{"formula": "Si(100)-(2×1) with H-Si-Si-H surface dimers", "case": "reaction Si-H* + ZrCl4 → Si-ZrCl3* + HCl (ligand exchange on a hydrogen-ended surface), 1.18 nm² cell", "xc": "transition-state theory on rev-vdW-DF2//r2SCAN+rVV10", "remark": "not checked against measurements; the products lie above the transition state", "log10 of the rate constant in s⁻¹ from the adsorbed state at 300 °C": -0.4, "log10 of the rate constant in s⁻¹ from the adsorbed state at 400 °C": 1.6}
{"formula": "(1̄11)-oriented monoclinic ZrO₂ after surface hydroxylation (4.5 × 10¹⁴ OH/cm² in bridging sites)", "case": "C atom (in C9H24HfN3; bonded to 3 H and C; one of 3 alike) of the adsorbed product of the step O-H* + Hf(NEtMe)4 → O-Hf(NEtMe)3* + HNEtMe, coverage 0.75 per nm²", "xc": "r2SCAN ΔSCF on r2SCAN+rVV10 geometries", "remark": "its lab check passed, but had no case like this; the product may have lower forms", "carbon 1s ionisation energy referred to the adsorbate-free surface's vacuum level after calibration against a single measured line [eV]": 289.53}